First-principles data

When Y₃WO₆(BO₃) (space group P6₃, No. 173) (at 300 kelvin) is calculated with r²SCAN, the lattice thermal conductivity (kL) is 2.5 W/m-K, the κL (isotopically pure) is 2.6 W/m-K, the κph with boundary scattering for 100 nm grains is 2.0 W/m-K, the lattice contribution to the thermal diffusivity is 1.0 mm²/s, the isochoric heat capacity Cv is 2.52 MJ/(m³ K) and the anharmonic linewidth/frequency (heat-capacity-weighted, %) is 2.7.

When SnF₄ (tin(IV) fluoride) (space group I4/mmm, No. 139) is calculated with r2SCAN+rVV10, the root-mean-square displacement of tin along the c axis at 298 K is 0.093 Å, the root-mean-square displacement of tin perpendicular to the c axis at 298 K is 0.068 Å, the root-mean-square displacement of fluorine along the c axis at 298 K is 0.118 Å and the root-mean-square displacement of fluorine perpendicular to the c axis at 298 K is 0.116 Å.